DFT results

decomposition of adsorbed CH3OH to adsorbed CH3 and adsorbed OH on Mo(321) with 7.2 preadsorbed Cl atoms per nm² (cell cross-section 1.11 nm^2) was studied in harmonic transition-state theory on RPBE//rev-vdW-DF2 (remark: any barrier to entering the layer is left out), where its log10 of the reactive sticking coefficient at 300 °C, neglecting site blocking by the layer equals -9.9.